Compound & Space group & Case & Functional & Remark & Result \\
\hline
BaCaGa & P4/nmm & (101) surface, 4.3 Å film & PBEsol & - & work function 2.41 eV \\
Sc4Ge2Sb & No. 122 & bismuth atom occupying an antimony lattice site, 1 in 4 & r2SCAN & - & density of states within about 0.4 eV of the Fermi energy 0.735 states/eV per atom \\
ordered In0.5Ga0.5S & No. 186 & sheet, 2 layers & r²SCAN+D3(BJ) & doubtful & E_vac − E_VBM 6.63 eV \\
ZnRhHfSc & No. 216 & nickel atom occupying a rhodium lattice site, 1 in 8 & SevenNet-l3i5 (machine-learned potential) & - & substitution energy 0.88 eV \\
La2FeRhSi4 & Pm & - & r2SCAN & - & density of states within about 0.4 eV of the Fermi energy 0.408 states/eV per atom \\
Heusler ScPd2Al & Fm-3m & Ga substituting for Al, 1 in 8 & LDA & - & density of states within about 0.4 eV of the Fermi energy 0.525 states/eV per atom \\
SnCa3Se4 (110) surface & No. 123 & 5.9 Å film & HSE06 & - & surface formation energy 0.30 J m⁻² \\
Sn12SrNa10 & No. 217 & neutral interstitial hydrogen atom, 46-atom cell & HSE06 & - & computed width of the largest electronic gap close to E_F 0.894 eV; computed highest occupied to lowest unoccupied eigenvalue gap 0.000 eV \\
Au7Ag2 & P-31m & (0001) surface, 14.2 Å film & r2SCAN & - & ⟨d_NN⟩ 2.892 Å; slab thickness between the outermost nuclei 11.95 Å; shortest interatomic distance d_min 2.889 Å \\
InSnAuSe3 (010) surface & No. 63 & 13.9 Å film & GW (G0W0@PBE) & - & computed VBM–CBM gap 1.56 eV \\
Li4Sr3Ge2N6 & C2/m & neutral Ge vacancy, 45-atom cell & r2SCAN & - & net spin magnetisation per cell 3.966 Bohr magnetons; maximum spin magnetic moment on a single atom 0.826 Bohr magnetons \\
zirconium(IV) nitride (Zr3N4) & No. 166 & (11-20) slab, 3.4 Å film & r2SCAN & - & electron affinity (EA) 2.80 eV \\
AgIrMoW (100) surface & No. 51 & 8.9 Å film & HSE06 & - & work function 4.85 eV \\
ZnCd2SSe2 & No. 6 & - & BEEF-vdW & - & computed width of the largest electronic gap close to E_F 0.763 eV; computed highest occupied to lowest unoccupied eigenvalue gap 0.763 eV \\
AgSc4Mg & - & (101) film, about 13 Å thick & PBEsol & - & density of states within about 0.2 eV of the Fermi energy 1.750 states/eV per atom \\
GaHg2Cu5 & No. 69 & - & HSE06 & - & volume 14.6 Å3/atom \\